Simulation summary

1. HoAlO3 perovskite: DFT-HSE06 (remark: 4f levels left out) calculated lowest direct bandgap 7.66 eV, calculated electronic band gap Eg with SOC included 7.57 eV
2. Ba7GaTa16O48 [Cm]: B3LYP density 6.76 g/cm^3, decomposition energy (negative if stable) 36 meV atom⁻¹
3. CdBeSe2 [Pna21]: NEVPT2 Co(II) ⁴T1(F) d–d band energy 0.702 eV, energy of the ⁴T_1(⁴P) absorption band of Co²⁺ 2.29 eV
4. LiAg7Cd4Ge4S16 [P1]: r²SCANh E_form -0.55 eV/atom